First-principles data

rev-vdW-DF2 gives NH₂ on Ru(101̄5) precovered with 1.8 ethylbenzene molecules per nm² (1.69 nm² cell, PhEt: ethylbenzene) (remark: this method missed its lab check on clean surfaces; the clean surface's cell may differ in width) a change in adsorption energy relative to the clean surface (positive = weaker binding) of 0.21 eV.

harmonic transition-state theory on rev-vdW-DF2 gives the reaction Al(C2H5)3* → Al(C2H5)2* + C2H5* on Al/Sc-terminated Al3Sc(111) precovered with 2.5 (Cp) per nm² (2.03 nm² cell) (remark: this method missed its lab check on clean surfaces' barriers; the surface itself rearranges; may be too fast, as any rise to the separated fragments isn't counted) a log10 of the forward rate coefficient in s⁻¹ at 200 °C of 9.2, a log10 of the forward rate coefficient in s⁻¹ at 300 °C of 9.7 and a log10 of the forward rate coefficient in s⁻¹ at 400 °C of 10.1.

HSE06 predicts that a silver–tin defect pair (Ag_Zn–Sn_Zn) in wurtzite zinc oxide (P6₃mc) (lowest-energy structure taken separately for each charge) (remark: not checked against measurements) has a (+2/+1) charge transition level above the VBM at -1.5% hydrostatic volume change of 0.391 eV, a (+2/+1) charge transition level above the VBM at +1.5% hydrostatic volume change of 0.426 eV, a defect level E(+2/+1) − E_v, (001) biaxial strain of -2% of 0.422 eV, a defect level E(+2/+1) − E_v, (001) biaxial strain of +2% of 0.400 eV, a defect level E(+2/+1) − E_v in the most stable orientation, uniaxially stressed along [100] to -1% strain of 0.409 eV and a defect level E(+2/+1) − E_v in the most stable orientation, uniaxially stressed along [100] to +1% strain of 0.416 eV.

PBE0-D3(BJ)/SMD//B3LYP-D4 with no outer waters and a literature proton hydration energy predicts that the formation of [CeF₄(OH)(H₂O)]²⁻ from [CeF₄(H₂O)₃]⁻ in water with release of H₂O and H⁺ (remark: the same calculation in ωB97M-V/SMD missed its lab check; the method's mean absolute error on like measurements is 4.1 log units) has an acid dissociation constant (pKa) at 25 °C of 16.2.

r2SCAN predicts that interstitial H in amorphous In-W oxide (In:W = 14:1) (156-atom sample no. 2) (remark: a learned potential made the glass; not checked against measurements; the RPA puts such levels lower in energy; the trap may ionise in a larger cell) has a defect level +1/-1 below E_C (positive = below the CBM), with each charge state at its minimum-energy site of -0.75 eV.

DD-r2SCAN predicts that a rhenium dopant on an aluminum site in wurtzite aluminum nitride (total magnetic moment 4 μB for q = 0 and 5 μB for q = -1, metastable configuration at q = 0) (remark: such values missed their lab check) has an emission FWHM at 0 K for electron capture in charge state 0 of 0.47 eV and an emission FWHM at 0 K for hole capture in charge state -1 of 0.46 eV.

r2SCAN+rVV10 gives a substrate-free Hf₀.₅Zr₀.₅O₂ film with a thickness of 8 cation layers, cut parallel to the (101) plane of the polar Pca21 crystal (P ∥ c, alternating Hf/Zr planes, ε_biaxial = -3%, clean) (remark: not checked against measurements; it may have no barrier to the lower form; only metastable) an E_vac(P+ face) − E_vac(P− face) of -2.49 eV.

r2SCAN predicts that a Zn atom (bonded to 4 O; to 5 O without the defect; 3.86 Å from the defect) at an O vacancy holding one H (charge +1; as H on metal; the missing O was bonded to 3 Ga; nearest metals Ga at 1.7 Å, Ga at 2.7 Å, Ga at 2.8 Å, Ga at 3.1 Å and Ga at 3.4 Å) in Ga-Zn-O in the amorphous phase (Ga:Zn at. ratio 5:1) (remark: not checked against measurements; a learned potential made the glass; without the cell's charged background, about 0.2 eV higher per unit of positive charge; with the core hole its sign may differ) has an initial-state contribution to the Zn 1s binding energy shift from the average over Zn atoms in the defect-free film of 0.41 eV and an initial-state zinc 1s core-electron binding energy minus that of the same atom without the defect of 0.39 eV.

HSE06 on r2SCAN geometries predicts that an O atom (bonded to 3 Ga; 3.23 Å from the defect) at an O vacancy with two H 4.0 and 5.8 Å away (charge +2; as one H on metal and a hydroxyl; the missing O was bonded to 3 Ga; the metals nearest to the vacant site are Ga at 2.1 Å, Ga at 2.2 Å, Ga at 2.6 Å, Ga at 2.8 Å and Ga at 3.0 Å) in In-Ga-O in the amorphous phase (In:Ga at. ratio 1:5) (remark: such values missed their lab check; a learned potential made the glass; includes a lasting rearrangement of the glass) has a NQCC C_Q for ¹⁷O of 5.05 MHz.

DD-PBE0 on HSE06 geometries gives a boron–oxygen defect pair (B_N–O_N) in h-boron nitride (P6₃/mmc) (at the measured lattice, charge 0, spin 1/2, about C1 symmetry, nucleus: B with 2 N at 1.45 Å and 1 B at 1.58 Å, 1.58 Å from the atom with the most spin) an a_iso(¹¹B) of -15.1 MHz, a ¹¹B anisotropic hyperfine constant b (A∥ = a + 2b) of 4.05 MHz, a nuclear quadrupole coupling constant of ¹¹B of 4.48 MHz and a site spin magnetisation (Voronoi-cell integration) of 0.073 electrons.

DD-PBE0 on HSE06 geometries gives Si on In's site next to Zn on In's site in bixbyite In2O3 (Ia-3) (charge +1, spin 1/2, on the In site with 6 O at a mean 2.19 Å and the In site with 6 O at a mean 2.19 Å, about C1 symmetry, nucleus: Si with 4 O at 1.65 to 1.68 Å, part of the defect, 2.63 Å from the atom with the most spin) (remark: a lower, rearranged state exists) a site spin magnetisation (Voronoi-cell integration) of -0.009 electrons.

transition-state theory on ωB97M-V//r2SCAN+rVV10 gives the reaction O-Ti(OEt)3* + H2O → O-Ti(OH)(OEt)2* + EtOH (co-reactant's ligand exchange; following O-H* + Ti(OEt)4 → O-Ti(OEt)3* + EtOH; the grafted Ti is bonded to one O and one OH of the surface) on hydroxylated anatase TiO₂(001) with 4.7×10¹⁴ cm⁻² terminal OH groups (slab model with a 1.28 nm² lateral cell) (remark: r2SCAN+rVV10 missed its lab check on barriers) a log10 k_ads→TS (k in s⁻¹) at 300 °C of 7.2 and a log10 k_ads→TS (k in s⁻¹) at 400 °C of 8.1.

rev-vdW-DF2 on r2SCAN+rVV10 geometries predicts that one Zr atom on free-standing pristine monolayer 1T-HfSe2 (remark: not checked against measurements; assumes that the spin changes freely) has an out-of-plane migration barrier through the layer from the landing site of 1.80 eV.

rev-vdW-DF2 predicts that a bilayer of H-WSTe (S-W-Te from the bottom) in AbA CbC stacking (sites lettered from the bottom, anions in capitals) (remark: not checked against measurements) has an electrostatic potential of the top vacuum region relative to the bottom one of 2528.2 mV, an interlayer shear phonon frequency with the layers treated as rigid of 10.1 1/cm and an interlayer breathing mode of rigid layers of 23.8 1/cm.

r2SCAN predicts that an O vacancy with 2 N in place of 2 O beside it near the interface of orthorhombic HfO2(100) on amorphous SiO2 (within orthorhombic-phase HfO₂ at a distance of 0.7 Å from interface 1) (remark: one site in one model; a metastable level in HSE06; involves a charge at which two N have bonded as N2 or its anion; the defect moves or rebonds away from this site; includes a wider rearrangement of the stack; the same calculation in HSE06 missed its lab check) has a (+5/+4) charge transition level above the VBM of orthorhombic HfO₂ of 0.44 eV, a (+3/+2) charge transition level above the VBM of orthorhombic HfO₂ of 2.73 eV and a (+2/+1) charge transition level above the VBM of orthorhombic HfO₂ of 3.90 eV.

B3LYP-D4/C-PCM predicts that the third transition state for Si–N bond breaking in silicon nitride wet etching by aqueous HF (cluster model Si(NHSiH₃)F₂-NHSiH₃) (3 further explicit waters, etchant at 1 mol/L, associative path; at this point: Si-O forms) has a distance between the central Si and the leaving N of 1.921 Å, an absolute value of the imaginary frequency of 80 1/cm, a forming Si–O bond distance of 2.773 Å and an angle between the forming bond and the leaving-group bond of 70 degrees.

RPBE//rev-vdW-DF2 gives the reaction cyclo[C(CH2CH3)(Si)CHCHCHCH]* → (EtCp)* + Si* on Co/Si-terminated CoSi2(110) (remark: not checked against measurements) a ΔE_r (each adsorbed species calculated separately) of 0.22 eV.

rev-vdW-DF2 gives the band of the symmetric Mo-F stretch of F bonded to three Mo (2 modes per cell) at the reacting site before the step WF4* → WF3* + F* (earlier: WF6 dissociates at its bond to F, then the fragment gives F to the face) on bare Mo(110) (1.1 nm² cell) (remark: such values missed their lab check in r2SCAN+rVV10) an intensity-weighted band center in the harmonic approximation of 402 1/cm.

RPBE-D3(0) on r2SCAN+rVV10 geometries gives single Si atom on free-standing graphene, V6 pore, 6 rim C–F terminations (one F per rim atom) (remark: r2SCAN+rVV10 missed the one such barrier measured; a trap on the path costs more to leave; leaving the opening costs more; partly strain, at r2SCAN+rVV10's lattice constant) a sheet-crossing barrier E_b referenced to the landing site of 0.53 eV.

rev-vdW-DF2 gives an ordered monolayer of the carboxylic acid C5H10O2 (R-COOH → RCOO* + ½ H2, R = butyl) on adsorbate-free ZrN(100) (Γ = 4.77 molecules nm⁻², 1/cell) a total number of gauche linkages in the tails of 0 per cell, an average number of molecule–surface bonds of 2 per molecule and a bond length ⟨r(O_mol–Zr_surf)⟩ of 2.20 Å.

PBE0-D3(BJ)/SMD//B3LYP-D4 gives the aqueous cleavage of the Si-B bond of SiH2(OH)-BH3⁻ (a cluster model of boron-doped silicon) by water (helped by H3PO4) (3 extra explicit H2O, [etchant] = 1 M, direct route, no adduct) (remark: this method missed its lab check; the change with temperature is unreliable) a log10 of the Eyring rate constant per bond (s⁻¹) at 80 °C and 1 M etchant of 1.7 and a log10 of the Eyring rate constant per bond (s⁻¹) at 160 °C and 1 M etchant of 2.0.

rev-vdW-DF2 gives the band of the Si-O stretch of OH bonded to Si (mixed with the bend of OH bonded to Si; motion of the slab's own bonds; the lower in wavenumber of 2 such; 2 modes per cell) at the reacting site before the step O-MoOCl3* + H2O → O-MoOCl2(OH)* + HCl (earlier: MoOCl4 binds at O-H and loses Cl as HCl) on α-cristobalite SiO₂(101) surface with 4.9 single silanol groups per nm² (computational cell 1.6 nm² in area) an average bond length for the stretching mode of 1.645 Å.

B3LYP-D4/C-PCM with no outer waters gives [Ge(H₂PO₄)(H₂O)₃]⁺ in aqueous solution (seesaw, singlet, ligand bound by 1 phosphoryl O, protonated at phosphoryl O ×2; ligand, in any protonation state: phosphate) a d(Ge–O_phosphoryl) of 1.910 Å, a shortest Ge–O_w bond distance of 2.081 Å and a longest Ge–water bond distance of 2.687 Å.

rev-vdW-DF2 gives the reaction CH2CHCH2* → CH2CHCH* + H* on Al/Rh-terminated RhAl(110) precovered with 5.9 AlCl per nm² (1.01 nm² cell) (remark: not checked against measurements; an adsorbed state may be short-lived) a ΔE_r (each adsorbed species calculated separately) of 1.00 eV.

HSE06 on r2SCAN+rVV10 geometries predicts that sphalerite-structure AlN:(Be,Sn) with 16.7 at.% Be and 16.7 at.% Sn relative to all cations (σ = 0, single SQS configuration, Al₃₂Be₈Sn₈N₄₈) (remark: this method missed its lab check) has a theoretical bandgap (counting any defect levels) of 3.56 eV.

HSE06 on r2SCAN geometries gives a Zn atom (bonded to 4 O; 3.39 Å from the defect) at an O vacancy holding one H (charge -1; as H on metal; the missing O was bonded to 4 In; nearest metals In at 1.7 Å, In at 2.4 Å, In at 2.5 Å, In at 2.5 Å and Zn at 2.8 Å) in amorphous In-Zn oxide (In:Zn = 2:1) (remark: such values missed their lab check; a learned potential made the glass; it may ionize in a larger cell; metals trap two of the electrons, and in HSE06 such forms are almost never as stable as charge +1; includes a lasting rearrangement of the glass; the sign means little, as η is near 1) a C_Q(⁶⁷Zn) of 10.5 MHz.

r2SCAN+rVV10 gives wurtzite ZnO with Co on 8.33% of the cation sites (stress-free, one quasi-random Zn44Co4O48 cell) an effective coordination number (ECN) of Zn of 4.0, a mean interatomic distance from Zn to its bonded neighbors of 1.966 Å, an effective coordination number (ECN) of Co of 4.0, a mean interatomic distance from Co to its bonded neighbors of 1.970 Å, an effective coordination number (ECN) of O of 4.0 and a mean interatomic distance from O to its bonded neighbors of 1.967 Å.

ωB97M-V/SMD//B3LYP-D4 with no outer waters gives aqueous-phase [Pt(CH₂N₅)(OH)(H₂O)₂] (square planar, singlet, ligand bound by 1 ring N; ligand, in any protonation state: 5-aminotetrazolate) a HOMO eigenvalue of -8.640 eV, an energy of the lowest unoccupied molecular orbital (which may be diffuse) of 0.630 eV, a Gibbs energy of solvation in a continuum solvent of -144.7 kJ/mol and an electric dipole moment (μ) of 14.58 D.

ωB97X-D3(BJ) gives the gas-phase oxidative addition Ru(acac)2(CO) + CH3CH2I → Ru(C2H5)(acac)2I(CO) (acac: acetylacetonate) a S(TS) − S(separated reactants) at 298 K and 1 bar on the singlet spin surface of -184.0 J/(mol K) and a ZPE contribution to ΔH‡ relative to the separated reactants on the singlet surface of 1.9 kJ/mol.

harmonic transition-state theory on RPBE//rev-vdW-DF2 gives the reaction Cu(Me-amd)* → Cu(CH3NC(CH3)NCH2)* + H* on Al-terminated θ-CuAl2(001) precovered with 2.7 CH3CH(CH2)CH3 per nm² (1.46 nm² cell, Me-amd: N,N'-dimethylacetamidinate) (remark: the surface itself rearranges; the layer rearranges into a higher form than its reference, and a lower one may exist; the search may have missed a lower arrangement of the layer; may be too fast, as any rise to the separated fragments isn't counted) a log10 of the forward rate coefficient in s⁻¹ at 200 °C of -1.3, a log10 of the forward rate coefficient in s⁻¹ at 300 °C of 1.1, a log10 of the forward rate coefficient in s⁻¹ at 400 °C of 2.7 and a base-10 logarithm of the reaction probability per incident gas molecule at 300 °C, if not blocked by the layer of 0.0.

r2SCAN ΔSCF on r2SCAN+rVV10 geometries gives a C atom (bonded to 3 H and N; one of 6 alike) of intact adsorbed SiH(NMe2)3 on hydroxylated monoclinic ZrO2(-111), with 4.5 bridging OH per nm² (coverage 0.75 per nm²) (remark: its lab check passed, but had no case like this; a bond of the surface opens) a C 1s binding energy (referenced to the vacuum level of the adsorbate-free surface, calibrated to one measured line) of 290.54 eV.

r2SCAN+rVV10//rev-vdW-DF2 gives the reaction Ti(N(CH3)2)2Cl2* → Ti(CH3NCH2)(N(CH3)2)Cl2* + H* on Al-terminated γ-TiAl(110) precovered with 5.8 C2H5 per nm² (slab area 1.37 × 10⁻¹⁴ cm² per cell) (remark: the same calculation in rev-vdW-DF2 missed its lab check on clean surfaces' barriers; the surface itself rearranges; the energy of spin polarization is rev-vdW-DF2's; may include a further rebuilding of the surface; the slab's lower magnetic state isn't used) an activation energy (E_a) relative to the adsorbed reactant state of 2.08 eV and a TS energy vs. gas-phase reactant of 1.49 eV.